DFT results

Formula; Symmetry; Case; Theory; Remark; Result
tetragonal KPb7Mo8O32; P-4; -; HSE06; -; atomic volume 15.0 Å^3/atom
tetragonal Ta2IrC2; I4/mmm; -; PBEsol; -; "volumetric mass density 16.28 g/cm³; energy above the lowest-energy combination of other phases 94 meV/atom; N(EF) 0.59 per eV per atom"
monoclinic ZnVO3F; C2/m; -; r2SCAN+rVV10; -; net magnetic moment μ 0.00 μB per atom
hexagonal Cs3Al2H3F6; P63/m; -; PBEsol's harmonic phonons; -; "band-gap ZPR (fixed lattice) -1095 meV; electron–phonon renormalisation of the band gap at 300 K without thermal expansion -1532 meV"
PdGa15RhSn7O40; P1; -; r2SCANh; -; "bandgap calculated with spin–orbit coupling (SOC) 2.07 eV; volumetric mass density 5.95 g/cm³; energy above the lowest-energy combination of other phases 104 meV/atom"
Pt2Te; P63/mmc; -; r2SCAN; -; atomic volume 19.6 Å^3/atom
orthorhombic ZrRh2 (001) surface; Pnma; -; the study of adsorption in HSE06 (starting from r2SCAN's structures); -; "HSE06 adsorption energy of H -0.98 eV; OH adsorption energy (HSE06) -0.96 eV; HSE06 adsorption energy of H relative to that of OH -0.03 eV"
monoclinic Hf4ON; P21/c; -; r2SCAN; -; net magnetic moment μ 0.00 μB per atom
triclinic Ba16CuV7F48; P-1; -; r2SCAN+U; the magnetic order is undecided; net magnetic moment μ 0.11 μB per atom
CsNb8MoSn6Sb5; Cmmm; -; a learned potential, on a structure that the potential relaxed and DFT didn't; -; "mean atomic volume of the structure optimised with a machine-learned potential and not with DFT 25.12 Å^3/atom; energy of formation ΔEf from a machine-learned interatomic potential at the geometry optimized with that potential rather than DFT -0.232 eV per atom; MLIP energy above competing phases (MLIP-relaxed structure, no DFT relaxation) 83 meV/atom"
tetragonal PbBiCuO2Te; P4/nmm; orbitals: Bi Cu O Pb Te; r2SCAN+rVV10; -; "relative O-p weight at the valence band edge of the isolated layer 1 %; monolayer VBM Pb(s) fraction 0.00 %; relative Pb-p weight at the valence band edge of the isolated layer 0.00 %; monolayer VBM Te(s) fraction 0.00 %; relative Te-p weight at the valence band edge of the isolated layer 70 %; Bi s contribution to the monolayer conduction band minimum 0.00 %"
hexagonal YNi2 (11-22) surface; P6/mmm; non-spin-polarized; LDA; -; workfunction 3.91 eV